DFT results

Calculations on Au2 Br1 I1 (space group #113) (-0.5% axial strain in the [110] direction) with r2SCAN+D3(BJ) yield an energy relative to the unstrained cell of 0.044 meV/atom and a uniaxial stress, positive in tension of -0.097 GPa.
Calculations on Ba1 I6 K2 Sr1 (space group #146) (-1.5% equibiaxial strain in (0001), other strain components zero) with DFT-PBEsol yield an energy relative to the unstrained cell of 2.293 meV/atom and a mean in-plane stress, positive in tension of -0.522 GPa.
Calculations on Co1 Ge1 V1 (space group #194) (-2.4% (0001) biaxial strain) with AM05 yield an energy relative to the unstrained cell of 20.51 meV/atom and a mean in-plane stress, positive in tension of -11.23 GPa.
With Stillinger-Weber (force field), we obtain for zinc-blende GaN (-2.4% equibiaxial strain in (001), other strain components zero) an energy relative to the unstrained cell of 19.93 meV/atom and a mean in-plane stress, positive in tension of -12.15 GPa.
With DFT-r2SCAN, we obtain for alpha-Ga2O3 (+3% axial strain in the [1-100] direction) an energy relative to the unstrained cell of 7.583 meV/atom and a uniaxial stress, positive in tension of 8.204 GPa.
Calculations on Ag1 In1 Sn2 (space group #123) (shear strain of +6.75% between the [100] and [001] directions) with PET-OMat-S (machine-learned potential) yield an energy relative to the unstrained cell of 7.004 meV/atom and a shear stress of 1.184 GPa.
Calculations on RuIn3 (space group P42/mnm) (+1% biaxial strain in the (110) plane) with optPBE-vdW yield an energy relative to the unstrained cell of 2.067 meV/atom and a mean in-plane stress, positive in tension of 1.453 GPa.
Calculations on Mg1 O3 Sn1 (space group #11) (-2.4% axial strain in the [010] direction) with PET-OMat-S (machine-learned potential) yield an energy relative to the unstrained cell of 4.920 meV/atom and a uniaxial stress, positive in tension of -4.882 GPa.
Calculations on Mo1 W3 (space group #71) (-2% (010) biaxial strain) with PET-OMat-S (machine-learned potential) yield an energy relative to the unstrained cell of 21.35 meV/atom and a mean in-plane stress, positive in tension of -10.98 GPa.
With DFT (LDA), we obtain for Na2LiInBr2Cl4 (space group P1) (+1.6% uniaxial strain along [100], other dimensions held) an energy relative to the unstrained cell of 0.778 meV/atom and a uniaxial stress, positive in tension of 0.619 GPa.
With DFT-PBEsol, we obtain for In1 N4 Sc2 Y1 (space group #139) (-1% axial strain in the [110] direction) an energy relative to the unstrained cell of 1.226 meV/atom and a uniaxial stress, positive in tension of -3.138 GPa.
Calculations on Al2 B1 Ga1 P4 (space group #156) (+1.5% (0001) biaxial strain) with SevenNet-0+D3(BJ) (machine-learned potential) yield an energy relative to the unstrained cell of 4.072 meV/atom and a mean in-plane stress, positive in tension of 2.415 GPa.
Calculations on MgS (space group P42/mnm) (+1% biaxial strain in the (110) plane) with PET-MAD-S 1.6+D3(BJ) (machine-learned potential) yield an energy relative to the unstrained cell of 1.247 meV/atom and a mean in-plane stress, positive in tension of 0.882 GPa.
With optB88-vdW, we obtain for Br2 Cl4 Cs2 Hf1 (space group #12) (+2% (100) biaxial strain) an energy relative to the unstrained cell of 2.461 meV/atom and a mean in-plane stress, positive in tension of 0.583 GPa.
With PET-OMAD-S (machine-learned potential), we obtain for Cu3Au-type PtCu3 (+3% axial strain in the [110] direction) an energy relative to the unstrained cell of 4.790 meV/atom and a uniaxial stress, positive in tension of 3.787 GPa.
With N12, we obtain for B1 C4 Cu1 N4 (space group #215) (+1.2% (111) biaxial strain) an energy relative to the unstrained cell of 0.859 meV/atom and a mean in-plane stress, positive in tension of 0.899 GPa.
With PET-OMAD-S+D3(BJ) (machine-learned potential), we obtain for Mg2 O5 Zn3 (space group #139) (+3% equibiaxial strain in (001), other strain components zero) an energy relative to the unstrained cell of 19.75 meV/atom and a mean in-plane stress, positive in tension of 9.906 GPa.
Calculations on Ga4 In1 P3 Sb2 (space group #160) (+3% (0001) biaxial strain) with DFT-r2SCAN yield an energy relative to the unstrained cell of 19.00 meV/atom and a mean in-plane stress, positive in tension of 3.897 GPa.
With PET-OMat-S+D3(BJ) (machine-learned potential), we obtain for S3 Se3 Sn2 Zr1 (space group #156) (-0.5% (0001) biaxial strain) an energy relative to the unstrained cell of 0.523 meV/atom and a mean in-plane stress, positive in tension of -0.713 GPa.
Calculations on face-centered cubic Pd (-0.8% (110) biaxial strain) with PET-OMat-S (machine-learned potential) yield an energy relative to the unstrained cell of 1.343 meV/atom and a mean in-plane stress, positive in tension of -1.738 GPa.
Calculations on Ti2Pd2GeSi (space group R3m) (+2.4% biaxial strain in the (0001) plane) with DFT-r2SCAN yield an energy relative to the unstrained cell of 16.84 meV/atom and a mean in-plane stress, positive in tension of 6.429 GPa.
Calculations on WO3 (space group Pbcn) (+1% uniaxial strain along [100], other dimensions held) with DFT-PBEsol yield an energy relative to the unstrained cell of 0.289 meV/atom and a uniaxial stress, positive in tension of 0.673 GPa.
With DFT (LDA), we obtain for AgInGa4S4Se4 (space group P-42m) (+2.25% shear strain between [110] and [001]) an energy relative to the unstrained cell of 0.772 meV/atom and a shear stress of 0.485 GPa.
With PET-MAD-S 1.6 (machine-learned potential), we obtain for O2 Sr1 (space group #63) (+0.75% axial strain in the [001] direction) (remark: doubtful: it relaxed to a cell whose proportions differ from the given one's by over 8%) an energy relative to the unstrained cell of 0.498 meV/atom and a uniaxial stress, positive in tension of 1.208 GPa.